First-principles data

Q: What does r2SCAN+rVV10 give for NH3 at the mono-F-terminated Si(111) surface, one F per topmost Si (molecular adsorption, coverage 0.87 nm⁻²) (remark: an idealized termination)?
A: The surface deformation energy is 0.18 eV, the ΔE_def of the adsorbate is 0.00 eV, the interaction term of the adsorption energy, with adsorbate and surface in their deformed geometries is -0.60 eV, the E_c^nl contribution to E_ads is -0.13 eV, the change in vibrational zero-point energy (ZPE) due to adsorption is 0.10 eV and the harmonic wavenumber of the highest-frequency adsorbate mode is 3593 1/cm.

Q: What does transition-state theory on PBEsol with r2SCAN+rVV10's prefactor give for a single Mo adatom at an A step (with a square microfacet) of Ir(111) (remark: the same calculation in r2SCAN+rVV10 missed its lab check on barriers)?
A: The hopping rate per path along the step edge, at its foot, at 25 °C is 7.9e-09 s⁻¹, the hopping rate per path along the step edge, at its foot, at 100 °C is 0.00013 s⁻¹, the hopping rate per path along the step edge, at its foot, at 250 °C is 9.0 s⁻¹ and the hopping rate per path along the step edge, at its foot, at 400 °C is 4200 s⁻¹.